Q: What does DFT-PBEsol give for MgZnTe$_2$ in #115?
A: The volume per atom is 30.6 A^3/atom.

Q: What does DFT-PBEsol give for Ba$_2$SrHf$_3$O$_9$ in #123?
A: The CBM effective mass is 0.47 m_e.

Q: What does PBE+D3(BJ) give for CdTe$_5$ in #53?
A: The DOS within ~0.4 eV of E$_F$ is 0.512 states/eV per atom.

Task: estimate the DFT-PBE result for BaSc$_4$Si$_3$ in #123.
Answer: density 3.495 g/cc, mean NN distance 2.845 Å, lattice parameter along the a axis 4.600 Å, lattice parameter c 9.013 Å and average distance from the Sc site to its 11 nearest neighbors 3.164 Å

Task: estimate the MACE-MPA-0 (machine-learned potential) result for ZrTi$_7$N$_8$ in #10 (uniaxially strained by +3.6% along [001]).
Answer: elastic strain energy 12.37 meV atom⁻¹ and σ$_{uniaxial}$ (tensile > 0) 11.18 GPa

Q: What does DFT-PBE give for ReSeTe in #187?
A: The DOS within ~0.2 eV of E$_F$ is 0.966 states/eV per atom.

Q: What does rSCAN give for TaMo in Pm-3m (+3.6% shear strain between [001] and [110])?
A: The DOS within ~0.2 eV of E$_F$ is 0.598 states/eV per atom, the average v$_F$ is 7.767 10⁵ m/s and the shear component of the stress tensor is 2.189 GPa.

Task: estimate the AM05 result for Zn$_3$Sb$_2$ in #224 (remark: doubtful).
Answer: DOS within ~0.2 eV of E$_F$ 0.289 states/eV per atom

Q: What does DFT-PBE give for LuPdIn in #189 (+2% biaxial strain in (0001), no Poisson relaxation)?
A: The DOS within ~0.2 eV of E$_F$ is 0.640 states/eV per atom.

Q: What does DFT-r2SCAN give for Zr$_2$HfSe$_6$ in #139 (under 6 GPa pressure)?
A: The DOS within ~0.2 eV of E$_F$ is 0.268 states/eV per atom.

Q: What does DFT-PBE give for Al$_2$AsSb in #115?
A: The formation energy is -0.30 eV atom⁻¹.

Q: What does PET-OMat-S (machine-learned potential) give for ScCuCdAl in #216 (remark: without LO-TO splitting)?
A: The maximum zone-center phonon frequency (no LO-TO splitting) is 279 1/cm.

Task: estimate the HSE06@PBE result for tetragonal ZrO$_2$.
Answer: computed bandgap energy 6.06 eV
In the lab, it shows a band gap of 5.8 eV (tetragonal).

Task: estimate the MACE-MPA-0+D3(BJ) (machine-learned potential) result for CsCdP3O6 in R3.
Answer: G$_{VRH}$ 14.68 GPa, Hill Young's modulus E$_H$ 38.45 GPa, single-crystal elastic constant C11 37.46 GPa, single-crystal elastic constant C12 23.50 GPa, single-crystal elastic constant C13 23.99 GPa and single-crystal elastic constant C33 118.3 GPa

Q: What does DFT-r2SCAN give for BaCaHf$_2$O$_6$ in #123 (in the BaCaTi$_2$O$_6$ lattice)?
A: The mean NN distance is 2.113 Å and the average distance from the Hf site to its 6 nearest neighbors is 1.965 Å.

Task: estimate the DFT-r2SCAN result for In$_4$GaScN$_6$ in #8 (in the In$_4$GaAlN$_6$ lattice).
Answer: computed bandgap energy 1.49 eV